According to HISS, K4Na2PSb (space group #187) has a Debye temperature (elastic) of 227.3 K.
At the PBEsol level, Bi8PdRh3 (space group C2/m) shows a Debye temperature (elastic) of 168.7 K.
According to r2SCAN, CdCN2 (space group #166) has a Debye temperature (elastic) of 315.8 K.
At the PBEsol level, Cd4Al3GaAs4O4 (space group #1) shows a Debye temperature (elastic) of 274.4 K.
According to PBEsol, Al5Bi3Se3 (space group #25) has a Debye temperature (elastic) of 188.5 K.
At the PET-OMAD-S (machine-learned potential) level, In3AlP2Sb2 (space group #8) shows a Debye temperature (elastic) of 241.0 K.
According to PBEsol, Mg3ZnS2Te2 (space group #25) has a Debye temperature (elastic) of 233.6 K.
According to PET-OMat-S+D3(BJ) (machine-learned potential), CaFeOS (space group P21) has a Debye temperature (elastic) of 392.6 K.